Simulation summary

An O atom (bonded to 3 In and 1 Zn; 3.13 Å from the defect) at an O vacancy (charge 0; the missing O was bonded to 2 In and 1 Ga; nearest metals Ga at 1.1 Å, In at 2.0 Å, In at 3.0 Å, Zn at 3.2 Å and In at 3.6 Å) in a-InGaZnO4 (cooling rate 270 K/ps) was studied in DFT (r2SCAN) (remark: not checked against measurements; a learned potential made the glass; includes a lasting rearrangement of the glass; with the core hole its sign may differ), where its initial-state O 1s binding-energy shift (relative to its element's mean in the defect-free film) equals -0.11 eV and its initial-state O 1s binding-energy shift (relative to the same atom without the defect) equals -0.54 eV.

Within hybrid DFT (HSE06), F on O's site in MgO (Fm-3m) (remark: a further charge may be stable; this method missed its lab check) is found to have a highest stable charge of 1 e and a lowest stable charge of 0.00 e.